Simulation summary

NiRh2Sb3Te3 [Pmn2_1] by r2SCAN => ΔH_f -0.4 eV per atom
HfO2: monoclinic HfO2 with 2 Al added, and 2 Hf and 1 O removed, structure a618ba by PBEsol => E − E_initial -0.68 eV
ruthenium monophosphide [Pnma] by PBE => ρ 8.07 g/cm^3, decomposition energy ΔE_d (compound minus competing phases) -53 meV per atom, cohesive energy of the solid 5.69 eV per atom, DOS at the Fermi level 0.65 per eV per atom; vs experiment: density 8.194 g/cm³ (x-ray)
BaSn3O4 [P-62c] by HSE06 => theoretical smallest direct gap 2.57 eV
nickel diselenide [P-1] by r2SCAN+rVV10 => ρ 6.32 g/cm^3, cohesive energy of the solid 3.72 eV per atom, DOS at the Fermi level 0.399 per eV per atom; vs experiment: NiSe2 (pyrite, Pa-3): density 6.72 g/cm³ (powder, 298 K, pycnometry)
La3Ac2Ni6Si6 [I4/mmm] by r2SCAN+rVV10 => V/N 20 Å³ per atom
HfTi2(0001) slab [P6/mmm] by r2SCAN => surface energy σ 2.2 J m⁻²
(110) GaP substrate covered with 3 atomic planes of AlP followed by La by r2SCAN => electron Schottky barrier 1.28 eV
C15 LaRh2(111) slab by r2SCAN => surface energy σ 1.6 J m⁻²
Ca2GaTaO6 [P21/c] by r2SCAN => theoretical E_g 5.0 eV
KNaBa2V2O8 [P-3m1] by r2SCAN => V/N 16 Å³ per atom
Pb2TeO5 [C2/c], Tl on Pb's site by r2SCAN, against HSE06's band edges => acceptor ionisation energy (E_A − E_V) 1.21 eV, deepest defect level measured from the nearest band edge 1.21 eV
CdInIO6 [P4_2nm] by HSE06+D3 => ΔH_f -0.9 eV per atom
calcium peroxide [C2/c] by r2SCAN => ρ 3.15 g/cm^3, decomposition energy ΔE_d (compound minus competing phases) -2 meV per atom, cohesive energy of the solid 4.75 eV per atom; vs experiment: CaO2 (I4/mmm): density 3.23 g/cm³
In2O3: In2O3 with 3 O and 1 H added, in charge state −1, structure d88ab1 by PBEsol => E − E_initial -0.29 eV
Ge grown at 700 °C and doped with Ga to 10^20.05 cm⁻³ by HSE (25% exact exchange in Si, 33% in Ge) defect energies in mass action (remark: in holes, at the solubility limit) => base-10 logarithm of the doping limit per cm³ 20.56